DFT results

orthorhombic BaCr2VO6 [Cmc21]
functional: r2SCAN+U
density ρ: 4.59 g/cm^3
energy relative to competing phases: 71 meV/atom

cubic Cu4Si [P213]
functional: DFT-r2SCAN
density ρ: 8.02 g/cm^3
energy relative to competing phases: -7 meV/atom
atomisation energy per atom: 4.13 eV atom⁻¹
electronic density of states at the Fermi level N(EF): 0.26 per eV per atom
measured: Cu4Si (phase not stated): density 7.53 g/cm³

Ag2PbTe2 [P-3m1]
functional: DFT-r2SCAN
density ρ: 7.84 g/cm^3
energy relative to competing phases: 19 meV/atom
atomisation energy per atom: 2.86 eV atom⁻¹

rhombohedral MgGaF3 [R3m]
functional: r2SCAN+rVV10
density ρ: 3.95 g/cm^3
energy relative to competing phases: 194 meV/atom
atomisation energy per atom: 4.42 eV atom⁻¹